NpPtPH [P3m1, trigonal]; r2SCAN; real dielectric function ε1(633 nm) 4.8; imaginary part of the dielectric constant at a wavelength of 633 nm 12
Pd5PtCu6 [C2/m, monoclinic]; r2SCAN; real dielectric function ε1(633 nm) -11; imaginary part of the dielectric constant at a wavelength of 633 nm 18
ZrTi2Ni4P4 [Pm, monoclinic]; r2SCAN; real dielectric function ε1(633 nm) 7.1; imaginary part of the dielectric constant at a wavelength of 633 nm 21
FeNi7 [Fm-3m, cubic]; r2SCAN; real dielectric function ε1(633 nm) -15; imaginary part of the dielectric constant at a wavelength of 633 nm 26
Ti4NbN2 [R-3m, rhombohedral]; r2SCAN; real dielectric function ε1(633 nm) 0.49; imaginary part of the dielectric constant at a wavelength of 633 nm 19
ZrPtZn2 [F-43m, cubic]; r2SCAN; real dielectric function ε1(633 nm) -2.0; imaginary part of the dielectric constant at a wavelength of 633 nm 20
Y2PdCu3 [Fmmm]; r2SCAN; real dielectric function ε1(633 nm) -8.6; imaginary part of the dielectric constant at a wavelength of 633 nm 8.7
KPuN2 [R-3m, rhombohedral]; r2SCAN; real dielectric function ε1(633 nm) 3.5; imaginary part of the dielectric constant at a wavelength of 633 nm 2.4